{"formula": "Ag2CdSiS3Te", "sg": "Pc", "xc": "DFT-PBEsol", "formation energy per atom [eV atom⁻¹]": -0.35}
{"formula": "C7H7IN2O", "sg": "P-1", "xc": "rVV10", "incompressibility [GPa]": 13}
{"formula": "Ni6AgAu", "sg": "P4/mmm", "case": "spin polarisation off", "xc": "rVV10+SOC", "density of states within about 0.2 eV of the Fermi energy [states/eV per atom]": 2.321}
{"formula": "BeHgGeSe4", "sg": "I-4", "xc": "PET-OMAD-S (machine-learned potential)", "incompressibility [GPa]": 42}
{"formula": "RuNi3Co2", "sg": "P3m1", "xc": "GAM", "density of states within about 0.2 eV of the Fermi energy [states/eV per atom]": 1.445, "spin polarization ratio near the Fermi energy [%]": -50.19, "highest spin moment of any atom [μ_B]": 1.864}
{"formula": "Lu2Ni2O7", "sg": "Fd-3m", "xc": "LDA+U", "calculated direct band gap [eV]": 0.661}
{"formula": "Zn2GeSiN4", "sg": "I-4", "xc": "DFT-PBEsol", "remark": "doubtful", "mh* (harmonic average over directions) [m0]": 0.683}
{"formula": "FeRhPt", "sg": "I4mm", "case": "under +1.2% shear between [001] and [100]", "xc": "MS-B86bl", "remark": "not the ground state", "density of states within about 0.2 eV of the Fermi energy [states/eV per atom]": 1.218, "mean magnitude of the group velocity on the Fermi surface [10⁵ m/s]": 3.429, "spin polarization ratio near the Fermi energy [%]": 14.50, "highest spin moment of any atom [μ_B]": 3.064, "energy relative to the unstrained structure [meV per atom]": 0.657, "shear stress τ [GPa]": 1.363}
{"formula": "Fe3Ni5", "sg": "R-3m", "case": "under biaxial strain of +1.6% in the (0001) plane", "xc": "mBEEF", "net spin moment [Bohr magnetons per atom]": 1.50}
{"formula": "Pt10PbSi", "sg": "Pmmm", "xc": "PET-MAD-S 1.6 (machine-learned potential)", "Hill-averaged shear modulus GH [GPa]": 38.58, "E_Hill [GPa]": 108.7, "Poisson's ratio (Hill)": 0.408, "polycrystalline longitudinal elastic wave velocity vl [km/s]": 3.603, "speed of sound (shear waves, polycrystal) [km/s]": 1.418, "elastic Debye temperature θD [K]": 190.8}
{"formula": "La2Ni2O7", "sg": "Fd-3m", "xc": "DFT-HSE06", "incompressibility [GPa]": 184}
{"formula": "InCuSSe", "sg": "C2/m", "xc": "DFT-PBEsol", "formation energy per atom [eV atom⁻¹]": -0.39}
{"formula": "InAl3BP5", "sg": "Cm", "xc": "DFT-HSE06", "formation energy per atom [eV atom⁻¹]": -0.45}
{"formula": "Pt5CuP", "sg": "P4/mmm", "xc": "DFT-r2SCAN", "density of states within about 0.2 eV of the Fermi energy [states/eV per atom]": 0.722}
{"formula": "SnTeS4", "sg": "P2/m", "case": "under +1.5% shear between [100] and [010]", "xc": "r2SCAN+D3(BJ)", "energy relative to the unstrained structure [meV per atom]": 0.155, "shear stress τ [GPa]": 0.142}
{"formula": "MnPt5Sb", "sg": "P4/mmm", "case": "at the lattice parameters of MnCu5Sb", "xc": "DFT-PBEsol", "remark": "doubtful", "magnetocrystalline anisotropy energy (MAE, easy axis positive) [meV per atom]": 0.115, "magnetocrystalline anisotropy energy density (positive for an easy axis) [MJ/m³]": 1.300}